Simulation summary

Crystal, Symmetry, Functional, Result, experimental value
Al₄GeO₈, P4₂/nnm, DFT (r2SCAN), mass per unit volume 4.26 g/cm3; energy relative to competing phases 25 meV/atom; atomization energy per atom 6.10 eV/atom, Al4GeO8 (phase not stated): density = 3.63 g/cm³
gallium(II) oxide, I4/mmm, DD-r2SCANH with spin-orbit coupling, "smallest vertical gap relative to the band gap Eg, both from DD-r2SCANH 0.00 eV", -